PBEsol gives tetragonal GaBP₂ [P4̄m2] (remark: doubtful: the cell and its end members may not have kept one structure) an energy of mixing from BP and GaP in the F-43m structure of 218.0 meV/atom. SCAN predicts that Ga3BP4 [P-43m] (remark: doubtful: it includes the strain energy of another functional's geometry) has an energy of mixing from BP and GaP in the F-43m structure of 146.0 meV/atom.